crystal  space group  system  lab value  functional  remark  result
Ru2PtNi  P4mm  (110) surface plane, 7.6 Å thick  -  GGA-PBEsol  -  mean density of states in a window of roughly ±0.2 eV centred on EF 1.359 states/eV per atom
MgZnO2  P4/mmm  under +3% of biaxial strain in the (001) plane  Mg0.5Zn0.5O (alloy): band gap = 4.5 eV (film)  HSE06@PBE  -  computed largest energy gap near the Fermi level 2.932 eV; computed energy of the lowest unoccupied state relative to the highest occupied state 2.932 eV
PbSnSb2  R3m  -  -  GGA-PBEsol  -  mean density of states in a window of roughly ±0.2 eV centred on EF 0.528 states/eV per atom
aluminium arsenide  -  (110) surface plane, 4.0 Å thick  AlAs (F-43m): ionisation energy = 6 eV  r²SCAN  -  ionization potential 5.95 eV
AuAg6  R-3  -  -  EAM (force field)  -  cell volume per atom 17.0 Å3/atom
brookite titanium(IV) oxide  -  (010) surface plane, 9.2 Å thick  TiO2 (brookite, Pbca): mean surface energy = 1 J/m² (calorimetry)  WC  doubtful: it includes the strain energy of another functional's geometry  surface formation energy 1.14 J m⁻²
zinc-blende SiGe  F-43m  O substituting for Ge, 1 in 16  -  GGA-PBE  doubtful  substitution energy E_sub -0.90 eV
MnCoF4  Cmm2  -  -  GGA-PBE  -  highest spin magnetic moment among all atomic sites 4.444 μB
MoP  P-6m2  (11-20) surface, 6.4 Å film  -  PET-MAD-S 1.6 (machine-learned potential)  -  surface formation energy 2.50 J m⁻²
Ag3ClF2  I4/mmm  -  -  GGA-PBEsol  -  highest phonon frequency at q = 0 for the cell used in the calculation 306.0 cm-1
MoSSe  P-3m1  sheet, 1 layer  -  LDA+SOC  doubtful  conduction band minimum below the vacuum level 3.87 eV
ordered Zr0.5Ti0.5S2  P21/m  (010) surface plane, 3.7 Å thick  -  PET-OMat-S (machine-learned potential)  -  surface formation energy 0.20 J m⁻²
InGaAlP3  Cm  -  -  GGA-PBE  -  mass density 3.735 g/cm^3; ⟨dNN⟩ 2.410 angstrom; average bond length from Ga to its 4 closest atoms 2.398 angstrom; average bond length from In to its 4 closest atoms 2.561 angstrom
Sc5Al2N7  C2/m  C substituting for N (site 3 of 4), 14.3% C  -  GGA-PBE  -  computed energy of the lowest unoccupied state relative to the highest occupied state 0.000 eV
L21 LuCu2In  -  Zn incorporated on the In sublattice (Zn_{In}), 1/8 substitution  -  GGA-PBE  -  cell parameter a 6.541 angstrom; average nearest-neighbor distance at the 8-coordinate dopant site 2.738 angstrom; relative change in volume per atom -0.983 %
MgAl2H8  -  neutral Al vacancy in a sheet, 44-atom cell  -  r²SCAN  doubtful  conduction band minimum below the vacuum level 4.08 eV